Calculated properties

Ba4Y3LuO10 (Cm), -2% biaxial strain in the (010) plane; GGA-PBEsol; lowest optical phonon at the zone centre (negative if imaginary): 65.11 cm⁻¹; mean electronic relative permittivity: 4.107; long-wavelength refractive index (mean over directions): 2.027
Al2Cu2S2TeSe (Cm), on the lattice of Sc2Cu2S2TeSe; GGA-PBEsol; lowest optical phonon at the zone centre (negative if imaginary): 33.76 cm⁻¹